Compound; Space group; Case; Theory; Remark; Result; lab value
orthorhombic Cu2LaSi2; Fmmm; -; r²SCAN; -; atomic volume 17.0 A^3/atom; -
hexagonal Al3Ni2Sc; P6_3/mmc; Au(Ni) center, 1 in every 16 substituted; r²SCAN; doubtful; substitution energy 0.53 eV; -
cubic AlPd4; P2_13; -; HISS; -; density of states N(E) averaged over approximately EF ± 0.4 eV 0.291 states/eV per atom; -
orthorhombic Ag5Cu3Ti; Imm2; -; r2SCAN-L; doubtful: it includes the strain energy of another functional's geometry; E_f 0.16 eV atom⁻¹; -
orthorhombic Cu2S4TiZn; Pmn2_1; -; HSE06; -; "E_onset (α = 10 μm⁻¹) 2.554 eV; R at 589 nm 26.49 %; RI at 589 nm 3.121; extinction coefficient at 589 nm 0.003; RI at 193 nm 2.356; extinction coefficient at 193 nm 1.390"; -
trigonal Mo2SSe7Ti2; P3m1; V(Ti)[0] center (site 2 of 2), 36-atom supercell, referenced to the pure elements; r2SCAN+D3(BJ); doubtful: the cells may differ in a second way, such as a distortion that only some of them made, so their differences needn't come from the stated change; defect formation enthalpy ΔHf 5.02 eV; -
tetragonal Mg2N4SiSn; I-42m; Al(Si) center, 1 in every 5 substituted; r²SCAN; -; "calculated largest Eg near the Fermi energy 1.888 eV; calculated occupied-unoccupied gap 0.000 eV"; -
hexagonal Ge6MgNi6; P6/mmm; (10-11) face, d_slab = 3.8 Å; r2SCAN+rVV10; -; density of states N(E) averaged over approximately EF ± 0.2 eV 0.566 states/eV per atom; -
orthorhombic Ba3Mg2Sr3; Immm; (0 1 0) face, d_slab = 8.9 Å; SG4; -; density of states N(E) averaged over approximately EF ± 0.2 eV 1.373 states/eV per atom; -
monoclinic CoIr8Rh2; C2/m; (0 0 1) face, d_slab = 5.8 Å; r²SCAN; -; specific surface energy 3.07 J/m^2; -
cubic P3Sc4Se; Pm-3m; -; r²SCAN; -; "νH 0.218; polycrystalline P-wave velocity 7.147 km s⁻¹; speed of sound (shear waves, polycrystal) 4.290 km s⁻¹; Debye temperature (elastic) 528.7 K"; -
cubic Ca6OSn2; Fm-3m; Mn(Sn) center, 1 in every 8 substituted; LDA; doubtful: the moment doesn't fit the electron count, so bands are partly filled on this k-mesh; calculated occupied-unoccupied gap 0.000 eV; -
Fe3Ga; -; (10-10) film, about 13 Å thick, with Ni for the outermost Fe; r²SCAN; -; "density of states N(E) averaged over approximately EF ± 0.2 eV 0.621 states/eV per atom; near-EF spin polarization -45.11 %; largest local magnetic moment (spin contribution) 2.807 μB"; -
4H-carborundum; P6_3mc; -; PBEsol0; -; "calculated largest Eg near the Fermi energy 3.830 eV; calculated occupied-unoccupied gap 3.830 eV"; band gap = 3.28 eV (4H)
Ba2TiNbO6; Fm-3m; -; vdW-DF3-opt1; doubtful; density of states N(E) averaged over approximately EF ± 0.4 eV 0.200 states/eV per atom; -
orthorhombic GaNb6Ti; Amm2; Mo(Ti) center, 1 in every 4 substituted; SevenNet-l3i5 (machine-learned potential); -; substitution energy 0.02 eV; -
orthorhombic Br2ClGeIRb2; Immm; -; vdW-DF2; -; average electron effective mass 0.18 m0; -
tetragonal CuGe2SrZn; P4/nmm; (1 0 0) face, d_slab = 8.6 Å; HSE03; -; work function φ 3.82 eV; -
orthorhombic Al5CuRh6; Cmmm; (0 1 0) face, d_slab = 18.8 Å; r²SCAN; -; work function φ 4.85 eV; -
orthorhombic Hf3Mo2Pd; Cmmm; -; HISS; -; density of states N(E) averaged over approximately EF ± 0.2 eV 0.713 states/eV per atom; -
hexagonal C2InSc4Sn; P-6m2; (11-20) face, d_slab = 6.6 Å; r²SCAN; -; specific surface energy 1.46 J/m^2; -
monoclinic AlGa4P3Sb2; Cm; -; LDA; -; hole conductivity effective mass (directional harmonic mean) 0.121 m0; -
V2WFe; Fm-3m; (110) surface, 8.3 Å film; HSE06; -; work function φ 4.82 eV; -
monoclinic Ga2In3N5; Cm; Si(N) center (site 2 of 5), 1 in every 15 substituted; revPBE0; doubtful; "net spin magnetisation per cell 0.500 μB; largest local magnetic moment (spin contribution) 0.064 μB"; -